Computed values

| Compound | Space group | Functional | Result |
|---|---|---|---|
| hilgardite-1A (Ca2B5O9Cl·H2O) | P1, triclinic | r2SCAN shifted to the HSE06 gap | principal refractive index at 589 nm (38° from b) 1.64; n at 589 nm along the indicatrix axis 54° from the crystallographic c axis 1.64; principal refractive index at 589 nm (16° from a) 1.68 |
| CaLaPtCu | Amm2 | DFT (r2SCAN) | ρλ product along the least favorable axis 29.9 ×10⁻¹⁶ Ω m² |
| BaSr4Ni | C2/c | DFT (r2SCAN) | G-modulus 8.0 GPa; Young modulus 19.8 GPa; Poisson's coefficient ν 0.24; density 3.14 g/cm^3; bulk modulus 12.2 GPa; A^U 0.76 |
| C6H16Cl4CoN2 | C2/c, monoclinic | r2SCAN+rVV10 | a-axis electron effective mass 13 m_e |